Calculated properties

Calculations on N-decorated Σ27 (115)[1-10] STGB in face-centered cubic Cu (number of solute atoms per unit GB area = 1.0 nm⁻²) with RPBE (remark: the same calculation in r2SCAN missed its lab check; may depend on the cell's size) yield a segregation energy from its most stable site in bulk Cu (negative if bound) (most stable site) of -0.49 eV.